DFT results

compound, case, theory, remark, excess normal force per unit width per face along the 6.37 Å cell edge (positive in tension) [N/m], "surface excess stress per side of the slab, at right angles to the 6.37 Å cell axis (negative if compressive) [N/m]", magnitude of the shear component of the excess stress per face along the 6.37 Å axis [N/m]
"free-standing wz-GaN(0001) (bulk space group P6_3mc, thickness of 6 cation layers)", "2×2 supercell, 2 F⁻ adsorbed on the positive surface and as many H⁺ on the negative surface per 35 Å² cell", r²SCAN+rVV10, not checked against measurements; includes the effect of the field from its faces' net charge, -2.32, -1.88, 0.33